First-principles data

| Formula | Symmetry | Case | expt. | Method | Result |
|---|---|---|---|---|---|
| V2BS | P6_3/mmc | - | - | DFT-PBE | shear modulus G 132 GPa; elastic modulus 321 GPa |
| CaBe2Ge2-type SrPd2Sb2 | - | - | - | r2SCAN+rVV10 | shear modulus G 20 GPa; elastic modulus 57 GPa |
| Ta4Cu3Be2Al3 | Amm2 | - | - | DFT-PBE | cell volume per atom 14 Å3/atom |
| Pb2CrVO6 | P2_1/m | - | - | r2SCAN+U | mass per unit volume 7.31 g/cm3; energy relative to the most stable decomposition products 36 meV per atom |
| Fr3Sb2Cl9 | R3m | - | - | DFT-HSE06 | computed direct band gap 3.96 eV |
| MgCN2 | I-42d | - | MgCN2 (R-3m): formation enthalpy = -61 kcal/mol (298 K) | DFT-r2SCAN | enthalpy of formation -0.2 eV atom⁻¹ |
| AlSeCl | Pnnm | - | - | G0W0 from r2SCAN, before the exciton | computed QP gap Eg (G₀W₀, no e–h interaction) 5.81 eV |
| KBaFeH7 | P-42_1m | - | - | DFT-r2SCAN | mass per unit volume 3.13 g/cm3; energy relative to the most stable decomposition products -26 meV per atom; crystal binding energy relative to isolated atoms 2.73 eV atom⁻¹ |
| Li3Ni2CoO6 | C2/m | - | - | r2SCAN+U | cell volume per atom 8 Å3/atom |
| Sr2TeI2 | P-3m1 | - | - | r2SCAN+rVV10 | magnetic moment per atom 0.0 μB/atom |
| Ti4Nb2C3I6 | C2/m | - | - | r2SCAN+D4 | cell volume per atom 21 Å3/atom |
| BaV3S6Cl2 | P321 | - | - | DFT-HSE06 | computed direct band gap 0.73 eV |
| YAuO2 | R-3m | - | - | r2SCAN+rVV10 | cell volume per atom 16 Å3/atom |
| Na2BaHfSi2O8 | P-3 | - | - | a fit to the RPA's screening (on r2SCAN's bands) | inverse screening length μ 1.38 Å⁻¹ |
| Fe3PtH | Pm-3m | - | - | DFT-r2SCAN | magnetic moment per atom 1.8 μB/atom |
| AlCrSe3 | P-3m1 | - | - | r2SCAN+rVV10 fit to orders, mean field | TC^MFA (total-energy mapping) 534 K |
| FeO2 | I-42d | - | - | DFT-HSE06 | largest local moment 2.90 μB; magnetic polarization J 0.00 T |
| Co2SiO4 | I-42d | - | Co2SiO4 (olivine, Pnma): ordered moment = 3.37 μB (single crystal, for Co, 2.5 K, Co2 site (x,1/4,z), total moment, single-crystal neutron diffraction) | r2SCAN+U | largest local moment 2.52 μB; magnetic polarization J 0.00 T; FM stabilisation energy against the most favourable competing order -15 meV per magnetic atom |
| AgHgSbSe3 | Cmc2_1 | - | - | r2SCAN+rVV10 | cell volume per atom 27 Å3/atom |
| HfFeH8 | I-4m2 | - | - | DFT-PBE | enthalpy of formation -0.1 eV atom⁻¹ |
| AgAuO2 | P2_1/c | - | - | r2SCANh | cell volume per atom 14 Å3/atom |
| NaEuMo2O8 | I-4 | - | - | DFT-r2SCAN | enthalpy of formation -2.5 eV atom⁻¹ |
| KY2CuS4 | Cmcm | - | - | DFT-r2SCAN | magnetic moment per atom 0.0 μB/atom |
| Na4Fe2O5 | P-1 | double counting: following, kelvin: 600 | - | PBEsol+DMFT at 600 K, paramagnetic | gap in the paramagnetic DMFT spectral function 3.4 eV; largest PM-state long-lived site magnetic moment along one axis calculated with DMFT 4.6 μB; largest instantaneous local magnetic moment along one axis from DMFT 4.67 μB |